DFT results

At the DFT-r2SCAN level, Ti$_{2}$LaB$_{2}$ (I4/mmm, No. 139) shows a formation energy per atom of -0.20 eV atom⁻¹.
According to DFT (LDA), Au2Ag3 (R-3m) has a formation energy per atom of -0.04 eV atom⁻¹.
According to PET-OMat-S (machine-learned potential), CdK$_{4}$AsP (R3m, No. 160) has a formation energy per atom of -0.40 eV atom⁻¹.
According to DFT (LDA), Zr2TiS6 (P-31m) (P-31m order with 33% unlike pairs) (remark: doubtful: it includes the strain energy of another functional's geometry) has a formation energy per atom of -1.59 eV atom⁻¹.
According to MACE-MPA-0 (machine-learned potential), Zn$_{4}$CdSe$_{3}$Te$_{2}$ (Cm, No. 8) has a formation energy per atom of -0.59 eV atom⁻¹.
At the DFT-PBEsol level, La2NAs (P4/mmm) shows a formation energy per atom of -1.10 eV atom⁻¹.
According to DFT-r2SCAN, YSi$_{2}$ (yttrium disilicide) (Cmcm, No. 63) has a formation energy per atom of -0.52 eV atom⁻¹.
At the DFT-PBEsol level, Co$_{2}$Ti (I4$_{1}$/amd, No. 141) shows a formation energy per atom of -0.35 eV atom⁻¹.